First-principles data

According to r2SCAN meta-GGA, Sn4Li15 in No. 220 has a net magnetic moment μ of 0.00 μ_B/atom.
According to r2SCAN meta-GGA, Cu2LaSb2 in No. 63 has a net magnetic moment μ of 0.00 μ_B/atom.
At the r2SCAN meta-GGA level, Ti3Cu2 in P4/nmm shows a net magnetic moment μ of 0.00 μ_B/atom.
According to r2SCAN+rVV10, BiNa2Rb in No. 59 has a net magnetic moment μ of 0.00 μ_B/atom.